First-principles data

BaLaAgS3 (Pnma, no. 62), (1 0 1) surface by r2SCAN+rVV10 => E_vac − E_VBM 5.16 eV
indium antimonide-I, (1 1 0) surface by DFT-r2SCAN => E_vac − E_VBM 4.73 eV [experiment: ionisation energy = 4.84 eV (single crystal, (110) face, 1x1 surface)]
strontium hydroxide (Sr(OH)2) (Pnma, no. 62), (1 0 0) surface by r2SCAN+rVV10 => E_vac − E_VBM 5.24 eV
Ca2IrO5 (Pnma, no. 62), (0 0 1) surface by r2SCAN+rVV10 => E_vac − E_VBM 4.35 eV
Cu2BeI4 (I-42m, no. 121), (1 0 1) surface by r2SCAN+rVV10 => E_vac − E_VBM 5.40 eV
SrCaAl4O8 (P21, no. 4), (1 0 -1) surface by DFT-r2SCAN => E_vac − E_VBM 6.17 eV
anti-Ruddlesden-Popper Ca4Sb2O (I4/mmm, no. 139), (0 0 1) surface by r2SCAN+rVV10 => E_vac − E_VBM 3.83 eV
BaSnS3 (Pnma, no. 62), (0 1 1) surface by DFT-r2SCAN => E_vac − E_VBM 5.63 eV
half-Heusler VRuSb (F-43m), (110) surface by DFT-r2SCAN => E_vac − E_VBM 4.41 eV
hawleyite (cadmium sulfide), (1 1 0) surface by r2SCAN+rVV10 => E_vac − E_VBM 6.27 eV [experiment: CdS (phase not stated): ionisation energy = 6.7 eV (single crystal, (110) face, 1x1 surface)]
SrInI3 (Cmcm, no. 63), (0 1 0) surface by r2SCAN+rVV10 => E_vac − E_VBM 5.82 eV
LaBi3S6 (P21/m), (10-1) surface by r2SCAN+rVV10 => E_vac − E_VBM 4.72 eV
strontium pyroniobate (Sr2Nb2O7) (Cmcm, no. 63), (0 1 0) surface by DFT-r2SCAN => E_vac − E_VBM 6.71 eV
LiBi2Cl7 (P-1, no. 2), (1 0 0) surface by r2SCAN+rVV10 => E_vac − E_VBM 7.97 eV
PbAl2O(BO3)2 (R32, no. 155), (0001) surface by DFT-r2SCAN => E_vac − E_VBM 5.51 eV
anorpiment (arsenic trisulfide) (P-1, no. 2), (0 0 1) surface by r2SCAN+rVV10 => E_vac − E_VBM 5.79 eV
Ruddlesden–Popper Sr3Ti2O7 (I4/mmm), (001) surface by r2SCAN+U+rVV10 => E_vac − E_VBM 4.11 eV
high-temperature clinoenstatite (magnesium metasilicate) (C2/c, no. 15), (1 1 0) surface by DFT-r2SCAN => E_vac − E_VBM 7.28 eV
NaTl2ScF6 (Fm-3m, no. 225), (1 0 0) surface by DFT-r2SCAN => E_vac − E_VBM 7.08 eV
SrBi2O6 (P-31m), (0001) surface by DFT-r2SCAN => E_vac − E_VBM 5.60 eV
TlCuMnS2 (I-4m2), (001) surface by DFT-r2SCAN => E_vac − E_VBM 3.74 eV
scheelite-type potassium pertechnetate, (0 0 1) surface by DFT-r2SCAN => E_vac − E_VBM 7.92 eV
LiBH3 (C2/m, no. 12), (1 1 0) surface by r2SCAN+rVV10 => E_vac − E_VBM 6.00 eV
Ca2Zr3O8 (C2/m, no. 12), (1 0 0) surface by DFT-r2SCAN => E_vac − E_VBM 4.63 eV
magnesium germanium arsenide (MgGeAs2) (I-42d, no. 122), (1 1 0) surface by DFT-r2SCAN => E_vac − E_VBM 5.43 eV
NaRhTe2 (P-3m1, no. 164), (10-12) surface by DFT-r2SCAN => E_vac − E_VBM 4.34 eV
Cs4SiS4 (P42/nmc, no. 137), (1 1 0) surface by DFT-r2SCAN => E_vac − E_VBM 3.43 eV
BiCrTeO6 (P-31c), (0001) surface by DFT-r2SCAN => E_vac − E_VBM 4.53 eV
MgAl2SiN4 (I-42m, no. 121), (1 0 2) surface by DFT-r2SCAN => E_vac − E_VBM 5.17 eV
LiPbCl3 (Cmcm, no. 63), (1 3 0) surface by r2SCAN+rVV10 => E_vac − E_VBM 6.88 eV
Sc3TiO6 (Ia-3, no. 206), (1 1 1) surface by DFT-r2SCAN => E_vac − E_VBM 2.74 eV
sulvanite (Cu3VS4), (1 0 0) surface by r2SCAN+rVV10 => E_vac − E_VBM 4.57 eV